According to r2SCAN+U, CsFeMoF$_6$ (cesium iron molybdenum fluoride) (C2, #5) has a mean atomic volume of 22.4 Å3/atom.
At the hybrid DFT (HSE06) level, antifluorite Na$_2$Se shows a computed minimum direct band gap of 3.05 eV.
At the DFT (r2SCAN) level, CdSeO3 (Pnma) shows a modulus of rigidity of 32 GPa and a Young modulus of 86 GPa.
According to HSEsol, CdTl$_2$GeSe$_4$ (I$\bar{4}$2m, #121) has a mean atomic volume of 26.5 Å3/atom.
According to r2SCAN+U, Ca$_2$VO$_4$ (calcium vanadium oxide) (P2$_1$/c, #14) has a formation enthalpy of -3.00 eV per atom.
At the DFT (PBE) level, HfSnS3 (Pnma) shows a net magnetization of 0.00 μ_B/atom.
At the r2SCAN+U level, LiCo$_2$F$_6$ (lithium cobalt fluoride) (P1, #1) shows a mean atomic volume of 11.3 Å3/atom.
According to DFT (PBE), wurtzite-stannite SnHgAg$_2$S$_4$ has a mean atomic volume of 25.4 Å3/atom.
At the diffusion Monte Carlo on cohesion (with LDA's fixed nodes) level, LiCaP (lithium calcium phosphide) (Pnma, #62) shows a cohesive energy E$_{coh}$ from diffusion quantum Monte Carlo of 3.43 eV per atom.
At the HSEsol level, Tl$_3$InCl$_6$ (thallium indium chloride) (P312, #149) shows a computed minimum direct band gap of 3.59 eV, a density ρ of 4.52 g/cc and a signed distance to the hull of all other phases (positive above) of 74 meV/atom.
At the DFT (r2SCAN) level, SrTa$_4$O$_{11}$ (strontium tantalum oxide) (Cmmm, #65) shows a net magnetization of 0.00 μ_B/atom.
At the DFT (r2SCAN) level, intermetallic ScV$_2$Al$_4$ (I4/mmm, #139) shows a bulk modulus B$_0$ of 126 GPa.